Computed values

Task: estimate the PBEsol on HSE06 geometries result for a Ti–N defect pair (Ti_Si–N_i) in 4H-SiC (4H polytype, charge 0, spin 1/2, on the quasi-cubic site of Si, about Cs symmetry, nucleus: C with 4 Si at 1.85 to 1.90 Å, 3.93 Å from the atom with the most spin, mean of 2 alike).
Answer: isotropic ¹³C hyperfine coupling a 11.8 MHz, axial ¹³C hyperfine coupling b (A∥ = a + 2b) 2.91 MHz and net spin on the atom (in its Voronoi cell) 0.027 electrons